DFT results

Crystal, Space group, System, Theory, Result, experiment
monoclinic La₂ErO₃(BO₃), C2/m, -, DFT (PBE), density 6.06 g/cm³; energy above competing phases 63 meV/atom, -
rock-salt TiC, Fm-3m, -, DFT (PBE), magnetic moment 0.00 μB per atom, -
cubic MnSc₂O₄, Fd-3m, "double counting: following, kelvin: 600", PBEsol+DMFT at 600 K, "magnetic ions' share of the states at the poorer edge of the gap by DMFT, taken as 0 if there is no gap or a wide band sets it 0.0 %; mean lasting moment of the Mn atoms by DMFT 4.8 μB", -
tetragonal Eu₂AlSiO₆, I4/mmm, -, r2SCAN meta-GGA, bulk modulus 222 GPa, -
monoclinic BaPtO₃, C2/m, -, r2SCAN meta-GGA, magnetic moment 0.00 μB per atom, -
rhombohedral Li₂HgSc₂Te₅, R3m, -, HSE06 hybrid DFT, computed band gap 0.83 eV, -
Ba2InReO6, Fm-3m, -, r2SCAN meta-GGA, magnetic moment 0.20 μB per atom, -
cubic Cs₂KCeI₆, Fm-3m, -, the free ion's multiplets, free f ion's effective moment at 300 K 2.6 μB, -
hexagonal MnO, P6₃/mmc, -, r2SCAN+U, largest atomic moment 4.24 μB; magnetisation 0.00 T; lead of parallel spins over the best other order -84 meV per magnetic atom, "MnO (Fm-3m): ordered moment 5 μB (for Mn, neutron diffraction)"
hexagonal Ni₂Si, P-62m, -, r2SCAN meta-GGA, magnetic moment 0.00 μB per atom, -
cubic ZrTiAl₄, F-43m, -, r2SCAN meta-GGA, formation energy -0.49 eV per atom, -
monoclinic K₂CrMoO₂F₄, C2/m, -, DFT (PBE), largest atomic moment 2.82 μB; magnetisation 0.00 T; lead of parallel spins over the best other order -28 meV per magnetic atom, -
monoclinic (NH₄)₂Se₄, C2, -, r2SCAN meta-GGA, electronic permittivity by r2SCAN 4.49, -
tetragonal MnTiWO₆, P4₂nm, -, r2SCAN+U, magnetic moment 0.00 μB per atom, -
rhombohedral SrCuIO₆, R3, -, r2SCAN+rVV10, volume 14.1 Å³ per atom, -
monoclinic ZnNiGe₂O₆, C2/c, -, r2SCAN+U, density 5.54 g/cm³; energy above competing phases 46 meV/atom, -